First-principles data

| crystal | symmetry | system | theory | bulk modulus [GPa] |
|---|---|---|---|---|
| Ga₄Se₄TeS | Pmm2, No. 25 | m/n superlattice, m = 2, n = 2 | DFT (PBEsol) | 25 |